First-principles data

crystal  space group  functional  result
MgTaPt2  P4/mmm  r²SCAN  nearest neighbours (Mg–Pt) 2.78 Å; nearest neighbours (Ta–Pt) 2.80 Å
SbO(PO4)  Fddd, #70  r²SCAN  nearest neighbours (P–O) 1.53 Å; nearest neighbours (Sb–O) 1.89 Å
FeRhSn4  I422, #97  r²SCAN  nearest neighbours (Fe–Rh) 2.73 Å; nearest neighbours (Rh–Sn) 2.82 Å
PrOs4B4  P42/n, #86  r²SCAN  nearest neighbours (B–B) 1.78 Å; nearest neighbours (Os–B) 2.13 Å; nearest neighbours (Pr–B) 2.93 Å
Tl2TiCl5F  I4mm, #107  r2SCAN+rVV10  nearest neighbours (Ti–F) 1.81 Å; nearest neighbours (Ti–Cl) 2.35 Å; nearest neighbours (Tl–Cl) 3.36 Å
Co3Ni12Ga  P4/mmm, #123  r²SCAN  nearest neighbours (Co–Ni) 2.46 Å; nearest neighbours (Ni–Ni) 2.46 Å; nearest neighbours (Ni–Ga) 2.47 Å
Cr2MnC  Cmcm, #63  r²SCAN  nearest neighbours (Cr–C) 2.07 Å; nearest neighbours (Mn–C) 2.13 Å
Na2YAcSe4  P2/m, #10  r2SCAN+rVV10  nearest neighbours (Y–Se) 2.89 Å; nearest neighbours (Na–Se) 2.99 Å; nearest neighbours (Ac–Se) 3.06 Å
Tl2CuICl3  Immm, #71  r2SCAN+rVV10  nearest neighbours (Cu–Cl) 2.37 Å; nearest neighbours (Cu–I) 2.68 Å; nearest neighbours (Tl–Cl) 3.07 Å
RbHgIrF6  P312  r²SCAN  nearest neighbours (Ir–F) 1.99 Å; nearest neighbours (Hg–F) 2.36 Å; nearest neighbours (Rb–F) 2.80 Å
Hf3Rh4  R-3, #148  r²SCAN  nearest neighbours (Hf–Rh) 2.66 Å; nearest neighbours (Rh–Rh) 2.77 Å
ordered Ta0.75Nb0.25W  Pmmm, #47  r²SCAN  nearest neighbours (Nb–W) 2.79 Å; nearest neighbours (Ta–W) 2.79 Å